First-principles data

According to LDA, a 5-layer stack of WSe2 in AbA CaC AbA BaB AcA stacking (site order: bottom to top, uppercase = anion) (remark: not checked against measurements) has a mean electrostatic potential at the atomic positions in layer 2 referenced to that in layer 1 (bottom layer counted first) of 75.9 mV, a mean electrostatic potential at the atomic positions in layer 3 referenced to that in layer 2 (bottom layer counted first) of -62.2 mV, a mean electrostatic potential at the atomic positions in layer 4 referenced to that in layer 3 (bottom layer counted first) of -2.1 mV and a mean electrostatic potential at the atomic positions in layer 5 referenced to that in layer 4 (bottom layer counted first) of -76.9 mV.
At the rev-vdW-DF2 level, a 5-layer stack of BN in Ab Bc Ab Ba Ac stacking (site order: bottom to top, uppercase = anion) (remark: not checked against measurements) shows a mean electrostatic potential at the atomic positions in layer 2 referenced to that in layer 1 (bottom layer counted first) of 157.2 mV, a mean electrostatic potential at the atomic positions in layer 3 referenced to that in layer 2 (bottom layer counted first) of -130.9 mV, a mean electrostatic potential at the atomic positions in layer 4 referenced to that in layer 3 (bottom layer counted first) of -1.5 mV and a mean electrostatic potential at the atomic positions in layer 5 referenced to that in layer 4 (bottom layer counted first) of 105.0 mV.
According to optB86b-vdW, a 3-layer stack of MoS2 in AbA BcB CaC stacking (sites lettered from the bottom, anions in capitals) (remark: not checked against measurements) has a mean electrostatic potential at the atomic positions in layer 2 referenced to that in layer 1 (bottom layer counted first) of -50.2 mV and a mean electrostatic potential at the atomic positions in layer 3 referenced to that in layer 2 (bottom layer counted first) of -66.2 mV.
According to LDA, a 4-layer stack of WS2 in AbA BcB CbC AcA stacking (sites lettered from the bottom, anions in capitals) (remark: not checked against measurements) has a mean electrostatic potential at the atomic positions in layer 2 referenced to that in layer 1 (bottom layer counted first) of -66.7 mV, a mean electrostatic potential at the atomic positions in layer 3 referenced to that in layer 2 (bottom layer counted first) of 0.0 mV and a mean electrostatic potential at the atomic positions in layer 4 referenced to that in layer 3 (bottom layer counted first) of 66.7 mV.